Calculated properties

[transition-state theory on optB88-vdW//r2SCAN+rVV10 (no better than guessing on published processes)] bare TiN(100) versus amorphous HfO2 with 6.7 OH per nm², initial uptake of TiCl4 with no inhibitor, precursor at 10 Pa (remark: r2SCAN+rVV10 missed its lab check on sticking probabilities; first steps on ideal surfaces, not a film's selectivity; one patch of a glass that a learned potential made; this approach missed its lab check on selectivity; uptake on HfO2 may be too high; uptake on TiN(100) may be too high): base-10 logarithm of the TiN(100)-to-HfO2 uptake rate ratio at 150 °C = 0.0, base-10 logarithm of the TiN(100)-to-HfO2 uptake rate ratio at 250 °C = 0.0, base-10 logarithm of the TiN(100)-to-HfO2 uptake rate ratio at 350 °C = 0.0